First-principles data

| compound | space group | case | method | result |
|---|---|---|---|---|
| Al₂CdTe₄ | Pmm2 | - | r2SCAN+rVV10 | net magnetic moment μ 0.00 Bohr magnetons per atom |
| HfCu₃Te₃I | R3m | temperature: 300 | Boltzmann equation in r2SCAN+rVV10 | average κ_L at room temperature (BTE, r2SCAN) 1.03 W m⁻¹ K⁻¹; minimum over directions of the lattice thermal conductivity κ_l at room temperature from r2SCAN Boltzmann transport 0.86 W m⁻¹ K⁻¹; ratio of maximum to minimum directional lattice thermal conductivity at room temperature from the Boltzmann transport equation with the r2SCAN functional 1.60; mean relative spectral width of the phonon modes at room temperature from Boltzmann transport theory at the r²SCAN level 4.59 %; Wigner coherence term as a fraction of the total lattice thermal conductivity at room temperature (r2SCAN, Boltzmann transport) 7.25 % |
| SnTlO₃ | Pm3̄m | - | r2SCAN+rVV10 | theoretical energy band gap 0.00 eV |
| In4SbP3 | P-4m2 | - | G₀W₀@r2SCAN (with r2SCAN's spin-orbit coupling added) | theoretical E_g^dir (G0W0+SOC) 0.59 eV; theoretical offset of the smallest direct gap above the band gap in G0W0 with SOC 0.00 eV |
| Ag2ZnSiO4 | P21/c | - | r2SCAN, without spin-orbit coupling, over all directions | electron band mass 0.43 m₀ |
| W₄YLa₃B₁₆ | Pm | temperature: 300 | Boltzmann equation in PET-MAD, on a structure that the potential relaxed and DFT didn't | MLIP-BTE fraction of phonon thermal conductivity arising from intermode tunneling at room temperature 0.67 %; Γ_4ph/Γ_total of heat-carrying modes (300 K, BTE, ML potential) 3.5 %; phonon MFP at 50% of cumulative κ_L at room temperature from the Boltzmann transport equation with an MLIP 186.1 nm; phonon thermal conductivity along a at room temperature from the BTE with MLIP force constants 29.67 W m⁻¹ K⁻¹; lattice thermal conductivity along the b axis at room temperature from the Boltzmann transport equation with a machine-learning potential 36.56 W m⁻¹ K⁻¹; c-axis κ_lat at room temperature from Boltzmann transport with a machine-learned force field 25.16 W m⁻¹ K⁻¹ |
| HgZnGeS4 | I-4 | - | r2SCAN | atomic volume 22.5 Å3/atom |
| Mo₆W | R3̄m | (101̄1)-oriented surface | r2SCAN+D4 | surface energy 3.56 J/m² |